{"compound": "gaseous Ge(allyl)Cl3", "system": "name: (allyl)trichlorogermane", "method": "ωB97M-V//ωB97X-D3(BJ)", "ΔE for cation relaxation from the neutral equilibrium structure [eV]": -0.55}
{"compound": "bare Mo(110) surface", "system": "tetrakis(dimethylamido)hafnium adsorbed on a full inhibitor layer of bis(dimethylamino)dimethylsilane (bound by SiMe2(NMe2)2 → SiC6H17N2* + ½ H2; 2.0 per nm²), less one molecule per cell,, 1.54 nm² surface unit cell", "method": "transition-state theory on rev-vdW-DF2//r2SCAN+rVV10", "remark": "not checked against measurements; the inhibitors move aside, over an unknown barrier; with estimated vibrations", "Arrhenius activation energy for molecular desorption (250 °C) [eV]": 1.14, "lg(k_des/s⁻¹), molecular desorption, T = 150 °C": 9.4, "lg(k_des/s⁻¹), molecular desorption, T = 250 °C": 12.1}
{"compound": "carbon (C)", "space_group": "Fd-3m, No. 227", "system": "[100] tensile deformation with full transverse and shear relaxation", "method": "r²SCAN", "remark": "on a k-mesh that may miss the band edges", "calculated band gap at 42.5% tensile strain [eV]": 0.00}
{"compound": "m-hafnium(IV) oxide", "system": "niobium substituting for hafnium, spin magnetic moments of 1 and 2 μB in charge states 0 and -1, respectively", "method": "HISS + one-dimensional multiphonon theory with HSE06 coupling", "remark": "such values missed their lab check badly, and real capture can be far faster", "electron capture cross-section σn at room temperature via direct multiphonon emission, defect charge q = 0 before capture [cm²]": 5.2e-16}
{"compound": "reaction Ni(tmeda)* → Ni(CH3N(CH3)CH2CHN(CH3)CH3)* + H* on Ni-terminated δ-Ni2Si(100) (axes b < a < c)", "system": "tmeda: tetramethylethylenediamine", "method": "r2SCAN+rVV10//rev-vdW-DF2", "remark": "this method puts whole depositions too far uphill", "reaction energy E_rxn, non-interacting separate adsorbates [eV]": 0.31}
{"compound": "a-InZnO (In:Zn = 1:1)", "system": "O atom (of a hydroxyl; neighbours Zn at 2.17 Å (which has 5 O), In at 2.28 Å (6 O), In at 2.30 Å (6 O); H at 0.972 Å; 0.97 Å from the defect) at interstitial H (charge -1; as a hydroxyl; nearest metals In at 2.3 Å, In at 2.7 Å, Zn at 2.8 Å, In at 2.8 Å and Zn at 3.0 Å)", "method": "LAK on r2SCAN geometries", "remark": "such values missed their lab check; a learned potential made the glass; it may ionize in a larger cell; metals trap two of the electrons, and in HSE06 such forms are almost never as stable as charge +1; includes a lasting rearrangement of the glass", "¹⁷O QCC (C_Q) [MHz]": -6.79, "asymmetry parameter η of the electric field gradient tensor": 0.43}
{"compound": "one He atom on free-standing monolayer 1T-HfS2 with one S vacancy in the upper face", "system": "at the saddle point for passage through the sheet", "method": "r2SCAN+rVV10", "max. atomic displacement (sheet) [Å]": 0.27, "membrane deformation energy [eV]": 0.44, "net spin magnetisation [Bohr magnetons]": 0.00}
{"compound": "F-decorated O vacancy near the interface of amorphous HfO2 on amorphous InGaZnO4", "system": "at a depth of 1.1 Å in amorphous HfO2 from interface 1", "method": "r²SCAN", "remark": "one site in one model; a nearby site is lower; a lower state of another sort isn't counted; a lower structure may be missing; includes a wider rearrangement of the stack; not checked against measurements", "ΔE of the passivation reaction with F2 molecules as reference, EF = midgap of a-InGaZnO4 (ΔE < 0 exothermic) [eV]": -4.84, "DFT reaction energy of HF passivation with 1/2 H2 by-product, EF at mid-gap in amorphous InGaZnO4 (negative values exothermic) [eV]": -2.02}